Computed values

RPBE//r2SCAN+rVV10 predicts that the reaction SnH3* + H* → SnH2* + H2(g) (elimination from an adsorbed fragment; the group's H leaves with the other site's H) at two bonded surface atoms (Ge-SnH3 and Ge-H) on otherwise hydrogen-terminated Ge(110) surface (surface cell area 1.36 nm²) (remark: not checked against measurements) has an activation energy of 1.26 eV and a backward barrier from the adsorbed products of 0.47 eV.

ωB97M-V//r2SCAN+rVV10 gives the reaction O-H* + O-Cu(acac)* → (O)2Cu* + Hacac (later ligand exchange; following O-H* + Cu(acac)2 → O-Cu(acac)* + Hacac; the grafted Cu is bonded to one O and one OH of the surface) on a-SiO$_2$ surface, OH coverage 4.1 nm⁻² (surface cell area 1.45 nm²) (remark: r2SCAN+rVV10 missed its lab check on barriers; may be largely strain; one patch of a glass that a learned potential made) an activation energy of 0.90 eV, a backward barrier from the adsorbed products of 0.06 eV and a max(E$_j$ − E$_i$) over all states i and later states j of the reaction path, including the desorbed state of 1.88 eV.

RPBE//r2SCAN+rVV10 predicts that the etch step (*Si)2(*SiBr)SiBr + H2O(g) + H2O(g) → (*Si)2(*SiBr)Si(OH) + HBr(g) + H2O(g) (H2O replacing Br, with a second H2O as the proton's relay) on Br-terminated Si(100)-(2×1) (one Br per dimer atom) (1.18 nm² supercell) (remark: r2SCAN+rVV10 missed its lab check on barriers) has an E(TS) − E(adsorbed reactants) of 1.37 eV, a transition-state energy relative to the separated reactants of 1.23 eV, a backward barrier from the surface-bound products of 1.28 eV and a max(E$_{later}$ − E$_{earlier}$) over all pairs of states on the reaction pathway, desorption included of 1.37 eV.

HSE06-D3(BJ)//r2SCAN+rVV10 with a ωB97M-V cluster correction gives the etch step (*N)2(*NH)SiCl + HF(g) + H2O(g) → (*N)2(*NH)SiF + HCl(g) + H2O(g) (HF replacing Cl, with H2O as the proton's relay) on β-Si3N4(0001) with 6.0 Cl and 6.0 NH per nm² (1.50 nm² cell) (remark: r2SCAN+rVV10 missed its lab check on barriers) an E(TS) − E(adsorbed reactants) of 1.44 eV, a transition-state energy relative to the separated reactants of 0.84 eV, a backward barrier from the surface-bound products of 1.99 eV and a max(E$_{later}$ − E$_{earlier}$) over all pairs of states on the reaction pathway, desorption included of 1.44 eV.